First-principles data

Compound, Symmetry, Functional, Remark, Result, measured
AlN, Fm-3m, PBE, -, shear modulus (Hill average) 219.8 GPa; Young's modulus (Hill average) 508.1 GPa; elastic constant C11 418.0 GPa; elastic constant C12 160.5 GPa; elastic constant C44 314.4 GPa, "AlN (P63mc): shear modulus 137 GPa (ceramic, 298 K, hot-pressed), Young's modulus 310 GPa (ceramic, 99.8% purity)"
In₃Ga₂AlN₆, #8, SevenNet-0 (machine-learned potential), -, shear modulus (Hill average) 66.38 GPa; Young's modulus (Hill average) 173.6 GPa; Poisson's ratio (Hill average) 0.307; Vickers hardness (empirical estimate) 10.02 GPa; longitudinal speed of sound in a polycrystal 6.285 km/s; transverse speed of sound in a polycrystal 3.314 km/s, -
W₃TaO₈, #10, PET-OMAD-S (machine-learned potential), -, shear modulus (Hill average) 126.5 GPa; Young's modulus (Hill average) 330.0 GPa, -
CoNi4Si10, I4/mmm, PET-OMat-S (machine-learned potential), -, shear modulus (Hill average) 44.44 GPa; Young's modulus (Hill average) 120.9 GPa; elastic constant C11 211.2 GPa; elastic constant C12 98.55 GPa; elastic constant C13 123.4 GPa; elastic constant C33 183.5 GPa, -
CdPtH₆, #148, PBE, -, shear modulus (Hill average) 14.64 GPa; Young's modulus (Hill average) 37.40 GPa; elastic constant C11 50.20 GPa; elastic constant C12 10.18 GPa; elastic constant C13 15.39 GPa, -
Pd₂CdAl₃, #42, PET-OMat-S (machine-learned potential), -, shear modulus (Hill average) 16.32 GPa; Young's modulus (Hill average) 46.07 GPa, -
CeFeRuP2, I-4m2, PET-OMat-S (machine-learned potential), -, shear modulus (Hill average) 83.81 GPa; Young's modulus (Hill average) 205.1 GPa; elastic constant C11 287.3 GPa; elastic constant C12 111.3 GPa; elastic constant C13 82.86 GPa; elastic constant C33 116.2 GPa, -
TaNbSb₂, #5, PET-OMat-S+D3(BJ) (machine-learned potential), -, shear modulus (Hill average) 65.76 GPa; Young's modulus (Hill average) 171.0 GPa; Poisson's ratio (Hill average) 0.300; longitudinal speed of sound in a polycrystal 4.723 km/s; transverse speed of sound in a polycrystal 2.523 km/s; elastic Debye temperature 305.1 K, -
TaNbO₄, #65, PET-OMat-S (machine-learned potential), -, shear modulus (Hill average) 94.99 GPa; Young's modulus (Hill average) 250.7 GPa; Poisson's ratio (Hill average) 0.320; longitudinal speed of sound in a polycrystal 6.827 km/s; transverse speed of sound in a polycrystal 3.516 km/s; elastic Debye temperature 509.6 K, -
InSbSe₂Te, #160, r2SCAN+D3(BJ), -, shear modulus (Hill average) 16.14 GPa; Young's modulus (Hill average) 41.91 GPa; elastic constant C11 80.35 GPa; elastic constant C12 34.44 GPa; elastic constant C13 18.61 GPa, -
PNbS5, Pm, PET-MAD-S 1.6 (machine-learned potential), doubtful: it relaxed to a cell whose proportions differ from the given one's by over 8%, shear modulus (Hill average) 6.98 GPa; Young's modulus (Hill average) 17.23 GPa; Poisson's ratio (Hill average) 0.234; longitudinal speed of sound in a polycrystal 2.861 km/s; transverse speed of sound in a polycrystal 1.686 km/s; elastic Debye temperature 184.4 K, -
cubic strontium hafnium oxide, #221, PET-OMat-S (machine-learned potential), -, shear modulus (Hill average) 97.83 GPa; Young's modulus (Hill average) 244.3 GPa; elastic constant C11 335.9 GPa; elastic constant C12 75.23 GPa; elastic constant C44 80.62 GPa; Poisson's ratio (Hill average) 0.249, "SrHfO3 (orthorhombic perovskite, Pnma): shear modulus 87.9 GPa (ceramic, 298 K, 91% dense, ultrasonic pulse-echo); SrHfO3 (perovskite, Pnma): Young's modulus 220 GPa (polycrystal, 91% dense)"